| compound | symmetry | functional | remark | result |
|---|---|---|---|---|
| La3YTe4F4 | P2/m | PET-MAD-S 1.6 (machine-learned potential) | - | formation energy -2.91 eV atom⁻¹ |
| orthorhombic RuAgO3 | No. 47 | RPA@r²SCAN | - | formation energy -0.65 eV atom⁻¹ |
| monoclinic GaCl2I | No. 12 | GW (G0W0@PBE) | - | computed bandgap 5.31 eV |
| tetragonal Y3RuZn2 | No. 123 | SevenNet-l3i5 (machine-learned potential) | - | GH 26.06 GPa; isotropic Young's modulus in the Voigt–Reuss–Hill (VRH) scheme 70.82 GPa; elastic constant C11 118.9 GPa; elastic constant C12 69.72 GPa; elastic constant C13 65.33 GPa; elastic constant C33 114.5 GPa |
| orthorhombic ZnGa3Y4 | No. 44 | r2SCAN | doubtful: it includes the strain energy of another functional's geometry | formation energy -0.31 eV atom⁻¹ |
| cubic Rb2LiAlCl6 | No. 225 | MACE-MPA-0 (machine-learned potential) | - | lowest Γ-point phonon frequency excluding acoustic modes (imaginary reported as negative) 49.43 1/cm |
| rhombohedral Al4NP2As | No. 160 | AM05 | - | cell volume per atom 18.4 Å³/atom |
| tetragonal TiRuNiAl | No. 99 | LDA | - | near-Fermi-level density of states (DOS, window half-width ≈ 0.2 eV) 0.397 states/eV per atom; Fermi-surface average of vF 3.513 10⁵ m/s |